DFT results

Task: estimate the r²SCAN result for a neutral tin-on-hafnium antisite defect (6-fold site) in SnHf3N2 (P63/mmc, hexagonal) (36-atom supercell).
Answer: average nearest-neighbor outward relaxation at the defect site 0.161 Å and displacement d_max of the most displaced host atom 0.164 Å

Task: estimate the r2SCAN+D3(BJ) result for a neutral tantalum-on-tin antisite defect (site 2 of 2) in Sn2Ta2S7Se (P3m1, trigonal) (48-atom supercell).
Answer: average nearest-neighbor outward relaxation at the defect site -0.080 Å and displacement d_max of the most displaced host atom 0.103 Å

Task: estimate the r²SCAN result for a neutral vacant nickel site in NiMg11Sr (C2/m, monoclinic) (52-atom supercell).
Answer: average nearest-neighbor outward relaxation at the defect site 0.099 Å and displacement d_max of the most displaced host atom 0.193 Å

Q: What does r²SCAN give for a neutral S vacancy (site 1 of 2) in Y8CP3S4 (R-3m) (32-atom cell)?
A: The average nearest-neighbor outward relaxation at the defect site is 0.058 Å and the displacement d_max of the most displaced host atom is 0.059 Å.

Q: What does r²SCAN give for a neutral Br vacancy (site 2 of 3) in Li3LuBr6 (C2) (30-atom cell)?
A: The average nearest-neighbor outward relaxation at the defect site is 0.000 Å and the displacement d_max of the most displaced host atom is 0.149 Å.

Task: estimate the r²SCAN result for a neutral arsenic-on-indium antisite defect (next to 4 As) in Ga4In2P3As3 (P1, triclinic) (24-atom supercell).
Answer: average nearest-neighbor outward relaxation at the defect site -0.007 Å and displacement d_max of the most displaced host atom 0.108 Å

Q: What does r²SCAN give for a neutral Cs vacancy in Cs2BaI4 (C2/m) (28-atom cell)?
A: The average nearest-neighbor outward relaxation at the defect site is 0.145 Å and the displacement d_max of the most displaced host atom is 0.377 Å.

Q: What does r²SCAN give for a neutral vacant titanium site (site 3 of 5) in Ti5BaO11 (P21/c, monoclinic) (68-atom supercell)?
A: The average nearest-neighbor outward relaxation at the defect site is 0.139 Å and the displacement d_max of the most displaced host atom is 0.455 Å.

Q: What does r²SCAN give for a neutral nickel-on-copper antisite defect (next to 4 Al and 8 Cu) in Al2Cu5Ni (P4/mmm, tetragonal) (32-atom supercell)?
A: The average nearest-neighbor outward relaxation at the defect site is -0.015 Å and the displacement d_max of the most displaced host atom is 0.048 Å.

Task: estimate the r²SCAN result for a neutral cobalt-on-copper antisite defect (next to 3 Al, 2 Co, 2 Cu and 2 Ti) in Al2Cu3CoTi2 (Pm, monoclinic) (32-atom supercell).
Answer: average nearest-neighbor outward relaxation at the defect site -0.025 Å and displacement d_max of the most displaced host atom 0.163 Å

Q: What does r²SCAN give for a neutral Ga vacancy (next to 4 P) in In5Ga2P5As2 (Imm2) (28-atom cell)?
A: The average nearest-neighbor outward relaxation at the defect site is -0.013 Å and the displacement d_max of the most displaced host atom is 0.109 Å.

Task: estimate the r²SCAN result for a neutral platinum-on-molybdenum antisite defect in Pt7Mo (I4/mmm, tetragonal) (40-atom supercell).
Answer: average nearest-neighbor outward relaxation at the defect site 0.042 Å and displacement d_max of the most displaced host atom 0.057 Å

Task: estimate the r²SCAN result for a neutral vacant selenium site in rock-salt PbSe (32-atom supercell).
Answer: average nearest-neighbor outward relaxation at the defect site -0.080 Å and displacement d_max of the most displaced host atom 0.080 Å

Task: estimate the r²SCAN result for a neutral vacant copper site (site 1 of 3) in Sn3GaCu4Sr2 (P-4m2, tetragonal) (30-atom supercell).
Answer: average nearest-neighbor outward relaxation at the defect site -0.082 Å and displacement d_max of the most displaced host atom 0.144 Å

Q: What does r²SCAN give for a neutral molybdenum-on-hafnium antisite defect in IrMoZrHf (F-43m, cubic) (32-atom supercell)?
A: The average nearest-neighbor outward relaxation at the defect site is -0.058 Å and the displacement d_max of the most displaced host atom is 0.122 Å.

Task: estimate the r²SCAN result for a neutral Zn vacancy (site 1 of 5) in HgZn5Se6 (P1) (24-atom cell).
Answer: average nearest-neighbor outward relaxation at the defect site -0.069 Å and displacement d_max of the most displaced host atom 0.140 Å

Task: estimate the r²SCAN result for a neutral vacant strontium site in Ga2SrO4 (I-42d, tetragonal) (28-atom supercell).
Answer: average nearest-neighbor outward relaxation at the defect site -0.060 Å and displacement d_max of the most displaced host atom 0.319 Å

Q: What does r²SCAN give for a neutral Mg vacancy in MgYSn2 (I-42m) (32-atom cell)?
A: The average nearest-neighbor outward relaxation at the defect site is -0.034 Å and the displacement d_max of the most displaced host atom is 0.110 Å.

Task: estimate the r²SCAN result for a neutral Al vacancy (11-fold site) in BaPt4Al6 (P-6m2) (33-atom cell).
Answer: average nearest-neighbor outward relaxation at the defect site 0.007 Å and displacement d_max of the most displaced host atom 0.086 Å

Task: estimate the GGA-PBEsol result for a neutral yttrium-on-platinum antisite defect (site 1 of 4) in CuPt8Y3 (Cm, monoclinic) (36-atom supercell).
Answer: average nearest-neighbor outward relaxation at the defect site 0.042 Å and displacement d_max of the most displaced host atom 0.599 Å

Q: What does GGA-PBEsol give for a neutral vacant molybdenum site in CoMn2Mo (Fm-3m, cubic) (32-atom supercell) (remark: doubtful)?
A: The average nearest-neighbor outward relaxation at the defect site is -0.106 Å and the displacement d_max of the most displaced host atom is 0.106 Å.

Task: estimate the r²SCAN result for a neutral vacant magnesium site (next to 2 La, 10 Mg and 2 Sc) in ScLaMg6 (P4/mmm, tetragonal) (32-atom supercell).
Answer: average nearest-neighbor outward relaxation at the defect site -0.057 Å and displacement d_max of the most displaced host atom 0.468 Å

Q: What does r²SCAN give for a neutral Ag-on-Al antisite in La3AgAl3Ge2 (P31m) (27-atom cell)?
A: The average nearest-neighbor outward relaxation at the defect site is 0.034 Å and the displacement d_max of the most displaced host atom is 0.100 Å.

Q: What does r²SCAN give for a neutral vacant aluminum site (next to 3 Ni and 3 Pt) in Al6CuNiPt2 (P3m1, trigonal) (30-atom supercell)?
A: The average nearest-neighbor outward relaxation at the defect site is -0.023 Å and the displacement d_max of the most displaced host atom is 0.059 Å.